First-principles data

Calculations on orthorhombic Rb2Te3 (Pnma) with strained cells' levels (r2SCAN, without spin-orbit coupling) yield an electron deformation potential of 1.7 eV.
Calculations on Zn3In2Te6 (R3) with strained cells' levels (r2SCAN, without spin-orbit coupling) yield an electron deformation potential of 2.4 eV.
Calculations on trigonal Bi2Ca2Se5 (P-3m1) with strained cells' levels (r2SCAN, without spin-orbit coupling) yield an electron deformation potential of 3.3 eV.
Calculations on delafossite CuGaO2 (R-3m) with strained cells' levels (r2SCAN, without spin-orbit coupling) yield an electron deformation potential of 7.6 eV.
Calculations on orthorhombic CaSr2P2 (Cmc2_1) with strained cells' levels (r2SCAN, without spin-orbit coupling) yield an electron deformation potential of 3.7 eV.
With strained cells' levels (r2SCAN, without spin-orbit coupling), we obtain for monoclinic In3LaS6 (P2_1/m) an electron deformation potential of 4.5 eV.
With strained cells' levels (r2SCAN, without spin-orbit coupling), we obtain for orthorhombic Sn2Cs2O3 (Pnma) an electron deformation potential of 1.2 eV.
Calculations on ZrS2 (P-3m1) with strained cells' levels (r2SCAN, without spin-orbit coupling) yield an electron deformation potential of 3.5 eV.
Calculations on monoclinic Al2Cu2TeS3 (C2) with strained cells' levels (r2SCAN, without spin-orbit coupling) yield an electron deformation potential of 2.4 eV.
Calculations on tetragonal ZnMgTe2 (I-42d) (temperature: 900, bands: hse06, carriers: electrons, doping: 19) with strained cells' levels (r2SCAN, without spin-orbit coupling) yield an electron deformation potential of 5.5 eV.
With strained cells' levels (r2SCAN, without spin-orbit coupling), we obtain for monoclinic SnBa2Te3 (C2/c) an electron deformation potential of 2.7 eV.
With strained cells' levels (r2SCAN, without spin-orbit coupling), we obtain for ScInO3 (P63cm) an electron deformation potential of 2.8 eV.
With strained cells' levels (r2SCAN, without spin-orbit coupling), we obtain for triclinic Zn3Cu2Sb4O16 (P1) an electron deformation potential of 1.6 eV.
With strained cells' levels (r2SCAN, without spin-orbit coupling), we obtain for rhombohedral ZnCd4Se5 (R3m) an electron deformation potential of 4.2 eV.
With strained cells' levels (r2SCAN, without spin-orbit coupling), we obtain for monoclinic ZnMg2Te3 (Cc) an electron deformation potential of 4.6 eV.
With strained cells' levels (r2SCAN, without spin-orbit coupling), we obtain for rhombohedral Bi2Te2S (R-3m) (temperature: 600, bands: hse06, carriers: electrons, doping: 19) an electron deformation potential of 5.1 eV.
With strained cells' levels (r2SCAN, without spin-orbit coupling), we obtain for tetragonal Al2SbSe4 (P4/nnc) an electron deformation potential of 1.0 eV.
With strained cells' levels (r2SCAN, without spin-orbit coupling), we obtain for monoclinic Cd4GeSe6 (Cc) an electron deformation potential of 0.8 eV.
Calculations on tetragonal AlGaCu2Se4 (I-4) with strained cells' levels (r2SCAN, without spin-orbit coupling) yield an electron deformation potential of 6.5 eV.
Calculations on chalcopyrite copper aluminum disulfide with strained cells' levels (r2SCAN, without spin-orbit coupling) yield an electron deformation potential of 2.4 eV.
Calculations on orthorhombic barium digermanate (BaGe2O5) (Cmce) with strained cells' levels (r2SCAN, without spin-orbit coupling) yield an electron deformation potential of 7.7 eV.
With strained cells' levels (r2SCAN, without spin-orbit coupling), we obtain for cubic copper tantalum telluride (Cu3TaTe4) (P-43m) an electron deformation potential of 2.1 eV.
With strained cells' levels (r2SCAN, without spin-orbit coupling), we obtain for Y2BeO4 (Pnma) an electron deformation potential of 3.1 eV.
Calculations on tetragonal LaNaSe4 (P4/nbm) with strained cells' levels (r2SCAN, without spin-orbit coupling) yield an electron deformation potential of 0.9 eV.
Calculations on orthorhombic Cd4Se3S (Pmn2_1) with strained cells' levels (r2SCAN, without spin-orbit coupling) yield an electron deformation potential of 4.2 eV.
Calculations on triclinic Ga4Sc4O11 (P1) with strained cells' levels (r2SCAN, without spin-orbit coupling) yield an electron deformation potential of 1.3 eV.
Calculations on PbCuAsO4 (P-1) with strained cells' levels (r2SCAN, without spin-orbit coupling) yield an electron deformation potential of 1.0 eV.
With strained cells' levels (r2SCAN, without spin-orbit coupling), we obtain for tetragonal silver aluminum telluride (AgAlTe2) (I-42d) an electron deformation potential of 6.1 eV.
With strained cells' levels (r2SCAN, without spin-orbit coupling), we obtain for cubic BeCd3Te4 (P-43m) an electron deformation potential of 5.7 eV.
Calculations on orthorhombic CuBaCl3 (Cmcm) (temperature: 900, bands: hse06, carriers: electrons, doping: 19) with strained cells' levels (r2SCAN, without spin-orbit coupling) yield an electron deformation potential of 1.0 eV.
Calculations on trigonal GeSiO4 (P3_121) (temperature: 600, bands: hse06, carriers: electrons, doping: 19) with strained cells' levels (r2SCAN, without spin-orbit coupling) yield an electron deformation potential of 1.7 eV.
Calculations on MgHgTe2 (I-42d) (temperature: 900, bands: hse06, carriers: electrons, doping: 19) with strained cells' levels (r2SCAN, without spin-orbit coupling) yield an electron deformation potential of 4.4 eV.